First-principles data

[r2SCAN+rVV10] (100)-cut slab of alpha-PbO2-type GeO2 (Pbcn) with 6 cationic layers and vacuum on both sides, hkl relative to a 4.3 Å × 5.3 Å × 4.8 Å cell, unpassivated (remark: not checked against measurements): diagonal component of the surface stress tensor along the 4.77 Å cell edge (tension positive) = -4.25 N/m, in-plane surface stress normal to the 4.77 Å lattice vector (positive = tensile) = -1.64 N/m, magnitude of the surface shear stress along the 4.77 Å cell edge = 0.00 N/m